Simulation summary

* MgK₂SiSe₄ [I-42m]: mBEEF hole eff. mass (directional harmonic avg.) 1.456 mₑ
* ordered MgTe₀.₂Se₀.₈ [Immm], (100) biaxial strain, ε = -1%: r²SCAN hole eff. mass (directional harmonic avg.) 0.464 mₑ, ΔE vs. the undeformed cell 1.922 meV per atom, mean biaxial stress (tension positive) -1.418 GPa
* Zn2AlNSe2 [Cmc21]: WC hole eff. mass (directional harmonic avg.) 0.396 mₑ
* SrNb₂Se₆ [P-31m]: BLYP hole eff. mass (directional harmonic avg.) 0.536 mₑ